formula  symmetry  case  method  density of states within about 0.4 eV of the Fermi energy [states/eV per atom]
CaCu11Si  P-1  neutral Cu vacancy (next to 8 Cu and 2 Si), 26-atom cell  r²SCAN+D4  0.319
C15 NbCo2  Fd-3m  -  WC  1.538
CGeSi2  Cm  neutral V_Si defect (site 8 of 8), 48-atom simulation cell  DFT-LDA  0.165
Hf5Sn3  P63/mcm  -  HSEsol  0.437